| Compound | System | Functional | Remark | Result |
|---|---|---|---|---|
| the gas-phase ligand exchange SnCl2 + AlH3 → SnHCl + AlH2Cl | - | CCSD(T)//ωB97X-D3(BJ) | not checked against measurements | reaction enthalpy at 298 K -15.6 kJ/mol |
| gas-phase silylation Ru(C2H5)Cp(CO)2 + Si2H6 → Ru(SiH3)Cp(CO)2 + SiH3CH2CH3 | - | PW6B95-D3(BJ)//ωB97X-D3(BJ) | not checked against measurements | reaction enthalpy at 298 K -117.3 kJ/mol |
| metathesis reaction NbI5 + BH3 → NbHI4 + BH2I in the gas phase | - | PBE0-D3(BJ)//ωB97X-D3(BJ) | not checked against measurements | reaction enthalpy at 298 K 6.2 kJ/mol |
| gas-phase oxidative addition Rh(C2H4)Cp + HI → RhH(C2H4)CpI | - | r2SCAN-D4//ωB97X-D3(BJ) | the same calculation in ωB97M-V missed its lab check on transition metals' reaction enthalpies | reaction enthalpy at 298 K -192.7 kJ/mol |
| gas-phase reaction CH3NH2 → CH3 + NH2 | - | r2SCAN-D4//PBE0-D3(BJ) | - | reaction enthalpy at 298 K 321.4 kJ/mol |
| the gas-phase oxidative addition Ru(CO)4 + CH4 → RuH(CH3)(CO)4 | - | PW6B95-D3(BJ)//ωB97X-D3(BJ) | the same calculation in ωB97M-V missed its lab check on transition metals' reaction enthalpies | reaction enthalpy at 298 K -5.9 kJ/mol |
| gas-phase reaction MoOCl4 + B(OH)(OSiH3)2 → MoO(OB(OSiH3)2)Cl3 + HCl | second reactant: a molecular model of boron's hydroxyl; surface modeled: silica | PBE0-D3(BJ)//ωB97X-D3(BJ) | not checked against measurements | reaction enthalpy at 298 K -3.4 kJ/mol |
| gas-phase reaction Ge2H6 + H2O → GeH2(GeH3)(OH) + H2 | - | CCSD(T)//PBE0-D3(BJ) | not checked against measurements | reaction enthalpy at 298 K 1.0 kJ/mol |
| gas-phase reaction SiH3CH3 → CH4 + SiH2 | - | CCSD(T)//PBE0-D3(BJ) | not checked against measurements | reaction enthalpy at 298 K 218.9 kJ/mol |
| the gas-phase insertion WF6 + SiH2 → W(SiH2F)F5 | - | PW6B95-D3(BJ)//ωB97X-D3(BJ) | the same calculation in ωB97M-V missed its lab check on transition metals' reaction enthalpies | reaction enthalpy at 298 K -203.7 kJ/mol |
| gas-phase reaction H2O + cyclo[OSiH2OSiH2OSiH2] → HOSiH2OSiH2OSiH2OH | second reactant: a molecular model of a siloxane ring of three Si; surface modeled: silica | PW6B95-D3(BJ)//ωB97X-D3(BJ) | not checked against measurements | reaction enthalpy at 298 K -16.8 kJ/mol |
| gas-phase oxidative addition of H2O to Rh(acac) giving RhH(acac)(OH) | acac: acetylacetonate | r2SCAN-D4//ωB97X-D3(BJ) | the same calculation in ωB97M-V missed its lab check on transition metals' reaction enthalpies; a ground state's spin is unsure | reaction enthalpy at 298 K -118.5 kJ/mol |
| gas-phase oxidative addition Pt(CH3)2(cod) + CH3OH → PtH(CH3O)(CH3)2(cod) | cod: 1,5-cyclooctadiene | PBE0-D3(BJ)//ωB97X-D3(BJ) | the same calculation in ωB97M-V missed its lab check on transition metals' reaction enthalpies; the path may end in a higher isomer of the product | reaction enthalpy at 298 K 102.1 kJ/mol |
| gas-phase reaction Mo(acac)3 + H2 → MoH(acac)2 + Hacac | acac: acetylacetonato | ωB97M(2)//PBE0-D3(BJ) | not checked against measurements | reaction enthalpy at 298 K 199.7 kJ/mol |
| gas-phase reaction CH3CHCHC(CH3)O → CH3C(O)CHCHCH2 + H | - | CCSD(T)//PBE0-D3(BJ) | not checked against measurements | reaction enthalpy at 298 K 356.3 kJ/mol |
| gas-phase reaction AlMe2(StBu) → AlMe2(SH) + Me2C=CH2 | - | ωB97M(2)//PBE0-D3(BJ) | not checked against measurements | reaction enthalpy at 298 K 66.4 kJ/mol |
| gas-phase reaction Hhfac → CF3C(OH)CHCO + CF3 | Hhfac: hexafluoroacetylacetone (enol), hfac: hexafluoroacetylacetonate | ωB97M-V//PBE0-D3(BJ) in PySCF | not checked against measurements | reaction enthalpy at 298 K 375.7 kJ/mol |
| gas-phase reaction RuO2 → RuO + O | - | ωB97M(2)//PBE0-D3(BJ) | not checked against measurements; far from the other functionals; spin-orbit coupling is treated only roughly | reaction enthalpy at 298 K 569.2 kJ/mol |
| gas-phase reaction Al(hfac)Cl2 → Al(hfac)Cl + Cl | hfac: hexafluoroacetylacetonate | r2SCAN-D4//PBE0-D3(BJ) | not checked against measurements | reaction enthalpy at 298 K 437.1 kJ/mol |
| homogeneous gas reaction In(CH3)3 + OH → In(CH2)(CH3)2 + H2O (abstraction route) | - | r2SCAN-D4//ωB97X-D3(BJ) | - | reaction enthalpy at 298 K -76.8 kJ/mol |
| gas-phase oxidative addition Rh(C2H4)Cp + H2O → RhH(C2H4)Cp(OH) | - | ωB97M-V//ωB97X-D3(BJ) | this method missed its lab check on transition metals' reaction enthalpies | reaction enthalpy at 298 K -15.9 kJ/mol; Gibbs energy of reaction at 100 °C and 1 bar 40.2 kJ/mol; Gibbs energy of reaction at 200 °C and 1 bar 55.2 kJ/mol; Gibbs energy of reaction at 300 °C and 1 bar 70.1 kJ/mol; Gibbs energy of reaction at 400 °C and 1 bar 84.8 kJ/mol |
| gas-phase reaction Ni(Me-amd)2 → Ni(Me-amd)(CH3) + CH3NCNCH3 | Me-amd: N,N'-dimethylacetamidinate | CCSD(T)//PBE0-D3(BJ) | not checked against measurements; the program warned about an electronic state; a ground state's spin is unsure | reaction enthalpy at 298 K 271.8 kJ/mol |
| bimolecular gas-phase insertion step SiCl2 + MoO2Cl2 → MoO2(SiCl3)Cl | - | r2SCAN-D4//ωB97X-D3(BJ) | the same calculation in ωB97M-V missed its lab check on transition metals' reaction enthalpies; a species has a lower, rearranged form | reaction enthalpy at 298 K -120.2 kJ/mol |
| gas-phase reaction Ge2H6 + HF → GeH2(GeH3)F + H2 | - | ωB97M-V//PBE0-D3(BJ) | - | reaction enthalpy at 298 K -36.1 kJ/mol; Gibbs energy of reaction at 298 K and 1 bar -34 kJ/mol; Gibbs energy of reaction at 500 K and 1 bar -33 kJ/mol; Gibbs energy of reaction at 700 K and 1 bar -32 kJ/mol |
| formation of WH(CH3O)(CO)5 from W(CO)5 and CH3OH by gas-phase oxidative addition | - | ωB97M-V//ωB97X-D3(BJ) | this method missed its lab check on transition metals' reaction enthalpies | reaction enthalpy at 298 K -17.0 kJ/mol; Gibbs energy of reaction at 100 °C and 1 bar 39.8 kJ/mol; Gibbs energy of reaction at 200 °C and 1 bar 55.2 kJ/mol; Gibbs energy of reaction at 300 °C and 1 bar 70.4 kJ/mol; Gibbs energy of reaction at 400 °C and 1 bar 85.3 kJ/mol |
| the gas-phase reaction OCHNCO → NCHO + CO | - | PBE0-D3(BJ) | not checked against measurements | reaction enthalpy at 298 K 379.8 kJ/mol; reaction entropy at 298 K and 1 bar 159 J/(mol K) |
| gas-phase reaction MoO2Br2 + Si(OOH)(OSiH3)3 → MoO2(OOSi(OSiH3)3)Br + HBr | second reactant: a molecular model of a hydroperoxide; surface modeled: silica | PW6B95-D3(BJ)//ωB97X-D3(BJ) | not checked against measurements; the new group bends back onto the metal, which a surface may not allow | reaction enthalpy at 298 K -9.6 kJ/mol |
| gas-phase reaction MoCp(allyl)(CO)2 + H2 → MoCpH(CO)2 + propene | - | ωB97M-V//PBE0-D3(BJ) | not checked against measurements; a ground state's spin is unsure | reaction enthalpy at 298 K 129.3 kJ/mol; Gibbs energy of reaction at 298 K and 1 bar 105 kJ/mol; Gibbs energy of reaction at 500 K and 1 bar 90 kJ/mol; Gibbs energy of reaction at 700 K and 1 bar 75 kJ/mol |
| gas-phase protolysis Ru(EtCp)2 + CH3OH → Ru(CH3O)(EtCp) + EtCpH | EtCpH: 1-ethylcyclopentadiene | PW6B95-D3(BJ)//ωB97X-D3(BJ) | the same calculation in ωB97M-V missed its lab check on transition metals' reaction enthalpies | reaction enthalpy at 298 K 256.1 kJ/mol |
| the gas-phase reaction Ge(dmamp)2 + NH3 → Ge(NH2)(dmamp) + Hdmamp | dmamp: 1-dimethylamino-2-methyl-2-propoxo | PBE0-D3(BJ) | not checked against measurements | reaction enthalpy at 298 K 60.1 kJ/mol; reaction entropy at 298 K and 1 bar 59 J/(mol K) |
| the gas-phase oxidative addition RhCl(CO)2 + N2H4 → Rh(NH2)2Cl(CO)2 | - | r2SCAN-D4//ωB97X-D3(BJ) | the same calculation in ωB97M-V missed its lab check on transition metals' reaction enthalpies | reaction enthalpy at 298 K -66.2 kJ/mol |
| the gas-phase reaction BiH2(OEt) → BiH + EtOH | - | PBE0-D3(BJ) | not checked against measurements; spin-orbit coupling is treated only roughly | reaction enthalpy at 298 K 3.4 kJ/mol; reaction entropy at 298 K and 1 bar 138 J/(mol K) |